Simulation summary

When the (011) surface of BaLaAlO4 in P212121 is calculated with r²SCAN+rVV10 (remark: edges about 0.7 eV deeper on a face of like energy), the semilocal electron affinity is 0.02 eV and the semilocal ionisation energy is 5.05 eV.